{"compound": "Mg2Zn2Sn3GeO12", "space_group": "R3", "method": "DFT (PBEsol)", "remark": "doubtful: it includes the strain energy of another functional's geometry", "E_mix (ref. MgZnSn₂O₆ and MgZnGe₂O₆, both R3) [meV per atom]": 14.03}